1. borosilicate glass with a 4:15 molar ratio of boron to silicon (model composition Si30B8O72), one CO2 molecule: r2SCAN+rVV10 (remark: not checked against measurements; the glass is a bond-switching model; in some cells a lower site may be missing) 5-cell median of the bottleneck energy on the easiest diffusion path through the glass, relative to the most stable site 1.27 eV, diffusion barrier height ΔE‡ + ΔZPE (highest point of the easiest path through the glass minus the lowest site, median of 5 cells) 1.28 eV